Simulation summary

R-3m KPrS2 (10-14) on a Fd-3m Si (100) substrate
functional: r2SCAN+rVV10 with HSE06 band edges
remark: 4f levels left out
valence-band offset (KPrS2 minus Si): -1.43 eV
conduction-band offset (KPrS2 minus Si): 0.526 eV

P4/mmm MnIr (101) on top of R-3m MgCN2 (01-12)
functional: r2SCAN+rVV10
shortest interatomic distance across the interface: 2.24 Å
interface dipole Δ: 1.35 eV

MgHgSe2 (space group I-42d), (100) surface
functional: DFT-r2SCAN
surface energy γ: 0.38 J m-2

Zr2IrZn (space group Fm-3m)
functional: DFT-PBEsol
bulk modulus B: 160 GPa

R-3m Sb(0001) on F-43m AlP(110)
functional: r2SCAN+rVV10 with HSE06 band edges
remark: this method failed a lab check: a barrier's change between two metals on one substrate
n-type SBH: 0.851 eV
p-type SBH: 1.41 eV

I4/mmm Ba2ZrO4 (001) on a Fd-3m Si (110) substrate, lattice match 2
functional: r2SCAN+rVV10 with HSE06 band edges
valence-band offset (Ba2ZrO4 minus Si): -2.79 eV
conduction-band offset (Ba2ZrO4 minus Si): 0.706 eV

Au (111) bonded to B-type pentoxide-structured Nb2O5 (100)
functional: r2SCAN+rVV10
remark: this method failed a lab check: a work of adhesion's change between two substrates
reversible work per unit area to separate the interface into two free surfaces: 0.590 J m-2
work of adhesion (lesser of the work of separation and twice the metal surface energy): 0.586 J m-2
contact angle: 121 degrees

PbO/ZnPS3 vdW heterojunction
functional: r2SCAN+rVV10
interlayer binding energy: 10.9 meV/Å²
interlayer separation: 3.75 Å
interface dipole Δ: -1.61e-06 eV

P6/mmm HfB2 (0001) on top of R-3 CaSnO3 (0001)
functional: r2SCAN+rVV10
shortest interatomic distance across the interface: 2.04 Å
interface dipole Δ: 4.35 eV

Fm-3m CoSi2(110) on P4/mbm Nb3B2(110)
functional: r2SCAN+rVV10
work per unit area to separate the interface into two free surfaces: 4.59 J m-2
shortest interatomic distance across the interface: 2.55 Å
contact potential difference: 0.331 eV

I41/a SrWO4(001) on I41/amd In2S3(001)
functional: r2SCAN+rVV10
work per unit area to separate the interface into two free surfaces: 0.701 J m-2
shortest interatomic distance across the interface: 2.27 Å
interface dipole Δ: -0.710 eV

Pnma SrCaSn(100) on P21/c TaON(100)
functional: r2SCAN+rVV10
work per unit area to separate the interface into two free surfaces: 1.36 J m-2
shortest interatomic distance across the interface: 2.29 Å
interface dipole Δ: -2.71 eV